Simulation summary

At the HSE06 at r2SCAN's lattice level, N on O's site in HfZrO4 in Pc (polar orthorhombic phase, Hf and Zr in alternate (001) planes, charge -1, at a 4-fold site of O, C1 symmetry) shows a mean separation of the defect's nitrogen atom from 2 neighbouring hafnium atoms of 2.123 Å.